Simulation summary

[r2SCAN] Ca5Si2Sb (space group #140), Mössbauer signal from 121Sb nuclei: Sb isomer shift δ (vs. InSb) = 1.39 mm/s, asymmetry parameter η of the Sb EFG tensor = 0.00
[r2SCAN] AuRhLaGe2 (space group #129): compression modulus = 122 GPa
[r2SCAN] PbO (lead(II) oxide) (space group #19): Pb 6s electron count per atom (filled states) = 1.7, DOS-weighted average of E − E_VBM over occupied Pb 6s states = -5.95 eV, Pb 6p electron count per atom (filled states) = 1.2, DOS-weighted average of E − E_VBM over occupied Pb 6p states = -2.51 eV, O 2p electron count per atom (filled states) = 4.9, DOS-weighted average of E − E_VBM over occupied O 2p states = -2.20 eV
[r2SCAN] TiGeSb (space group #129) (remark: metallic, and in good metals electrons carry most of the heat): Wiedemann–Franz electronic thermal conductivity at room temperature = 29 W/(m K), bulk/shear modulus ratio = 1.26, longitudinal sound velocity = 5.57 km s⁻¹, sound velocity v_T (shear mode) = 3.46 km s⁻¹, mean sound velocity v_m = 3.81 km s⁻¹, Debye characteristic temperature = 427 K, κ_ph,min = 0.98 W/(m K)